DFT (PBEsol) run on YScInN3 [Imm2] finished: cell parameter a = 3.307 Å, b lattice parameter = 4.691 Å, cell parameter along the c axis = 9.815 Å
HSE06 hybrid DFT run on HfPd9Zn2 [P4/mmm], platinum-on-palladium substitution (Pt_Pd) (site 2 of 4), substituted fraction x = 1/36 (remark: doubtful: it includes the strain energy of another functional's geometry) finished: substitution energy E_sub = 0.01 eV
DFT (PBEsol) run on Hf2InC MAX phase [P63/mmc], neutral hafnium-site vacancy (V_Hf), 32-site supercell finished: average DOS within approximately ±0.4 eV of the Fermi level = 0.441 states/eV per atom
vdW-DF2 run on BaPd2S4 [P21/m], bismuth-on-sulfur substitution (Bi_S) (next to 1 S), substituted fraction x = 1/16 finished: total magnetization of the cell = 1 μ_B, maximum local spin moment = 0.505 μ_B
r2SCAN meta-GGA run on CsLi2BaBr5 [P4/mmm], sulfur-on-bromine substitution (S_Br) (6-fold site), substituted fraction x = 1/20 finished: cell parameter a = 5.321 Å, cell parameter along the c axis = 10.11 Å, avg. dopant–NN distance (2 neighbors) = 2.391 Å, relative change in volume per atom = -0.437 %
r2SCAN meta-GGA run on Pb4Cd2S3Se3 [C2/m] (remark: doubtful) finished: electron effective mass = 0.19 m₀
DFT (PBEsol) run on SrW2O6 [C2/m], (010) surface, 4.4 Å film finished: γ_surf = 1.08 J/m^2
r2SCAN+D3(BJ) run on GaS [R-3m], lead-on-sulfur substitution (Pb_S), substituted fraction x = 1/14 finished: substitution energy E_sub = 3.88 eV
r2SCAN meta-GGA run on Li2InSbSe4 [I-4m2], (100) surface, 5.6 Å film finished: mean nearest-neighbor separation = 2.629 Å, vertical distance between the film's topmost and bottommost nuclei = 3.684 Å, shortest interatomic distance d_min = 2.562 Å
vdW-DF run on NbPd14Ag [P4/mmm], neutral Nb-on-Pd antisite (site 5 of 5), 32-atom cell, from the pure elements (remark: doubtful: it includes the strain energy of another functional's geometry) finished: defect formation energy = -1.23 eV
r2SCAN+SOC run on SrSn2 [P-3m1], As substituting for Sn, 1 in 18 (remark: doubtful: it includes the strain energy of another functional's geometry) finished: substitution energy E_sub = 0.23 eV
DFT (PBEsol) run on perovskite YRuO3 (100) surface, film 8.7 angstroms in thickness (remark: doubtful) finished: WF = 4.23 eV
r2SCAN meta-GGA run on YPd2Si2 (100) surface [I4/mmm], film 12.3 angstroms in thickness finished: γ_surf = 1.70 J/m^2
PET-OMat-S (machine-learned potential) run on MoNiAu2 [P4mm], neutral molybdenum-site vacancy (V_Mo), vs. pure elements, 32 atoms/cell finished: defect formation energy = 1.49 eV
r2SCAN meta-GGA run on EuHgGeSe4 [Ama2], aluminum-on-germanium substitution (Al_Ge), substituted fraction x = 1/4 finished: total magnetization of the cell = 27 μ_B, maximum local spin moment = 6.756 μ_B
r2SCAN meta-GGA run on Fe7Co2 [P-3m1] finished: average DOS within approximately ±0.2 eV of the Fermi level = 0.392 states/eV per atom, spin polarization near E_F = -36.53 %, G_VRH = 99.61 GPa, isotropic Young's modulus in the Voigt–Reuss–Hill (VRH) scheme = 255.6 GPa, C11 = 337.6 GPa, C12 = 133.7 GPa
r2SCAN meta-GGA run on Ba2ScBiO2Te3 [Cm] finished: average volume per atom = 29.0 Å3/atom
SevenNet-0 (machine-learned potential) run on Nb4CoIr3Pb4 [P-43m] finished: transverse elastic wave velocity in the polycrystal = 1.217 km s⁻¹, θ_D from the mean sound velocity = 150.2 K
r2SCAN+SOC run on MgTi4InN2 [P-6m2], fluorine-on-nitrogen substitution (F_N), substituted fraction x = 1/8 finished: average DOS within approximately ±0.4 eV of the Fermi level = 0.560 states/eV per atom
r2SCAN meta-GGA run on MgRh2Pt [P4/mmm], copper-on-rhodium substitution (Cu_Rh), substituted fraction x = 1/16 finished: cell parameter a = 3.859 Å, cell parameter along the c axis = 3.887 Å, avg. dopant–NN distance (12 neighbors) = 2.728 Å, relative change in volume per atom = -0.283 %
r2SCAN meta-GGA run on MoO2 (110) surface [Fm-3m], film 8.7 angstroms in thickness (remark: doubtful: two programs disagree under PBEsol) finished: net magnetization = 0.67 μB/atom
r2SCAN meta-GGA run on ScAu4 (001) surface [I4/m], film 8.1 angstroms in thickness finished: WF = 4.34 eV
SOGGA run on CaHgO2 (11-20) surface [P63/mmc], film 8.9 angstroms in thickness (remark: doubtful: it includes the strain energy of another functional's geometry) finished: γ_surf = 0.61 J/m^2
SevenNet-l3i5 (machine-learned potential) run on SnPtS3Te [P3m1], N substituting for S (site 2 of 3), 1 in 12 (remark: doubtful: it includes the strain energy of another functional's geometry) finished: substitution energy E_sub = 3.06 eV
DFT (PBEsol) run on Ti3MoAl2 (11-20) surface [P-3m1], film 8.9 angstroms in thickness finished: WF = 4.60 eV
mBEEF run on MgHfCuZn [F-43m], neutral hafnium antisite on the copper site (Hf_Cu), 32-site supercell finished: average DOS within approximately ±0.4 eV of the Fermi level = 0.434 states/eV per atom
r2SCAN+rVV10 run on Ca2Ni2Zn [Immm], neutral calcium antisite on the zinc site (Ca_Zn), vs. pure elements, 40 atoms/cell finished: defect formation energy = 1.60 eV
r2SCAN meta-GGA run on NbPd2 [Immm] finished: average volume per atom = 15.6 Å3/atom
PET-OMat-S (machine-learned potential) run on CuPdCo8Ni [Cm] finished: formation energy from the elements = 0.05 eV atom⁻¹
DFT (PBEsol) run on Sc5Pt4Zn [P4/mmm], Pd substituting for Pt (next to 5 Pt, 8 Sc and 1 Zn), 1 in 16 finished: average DOS within approximately ±0.4 eV of the Fermi level = 0.641 states/eV per atom
HSE06 hybrid DFT run on InGa3 (100) surface [I4/mmm], film 6.1 angstroms in thickness (remark: doubtful: it includes the strain energy of another functional's geometry) finished: γ_surf = 0.51 J/m^2
HSE06 hybrid DFT run on La2Ir2Pt2P3 (100) surface [I-4m2], film 4.1 angstroms in thickness finished: theoretical E_gap = 0.00 eV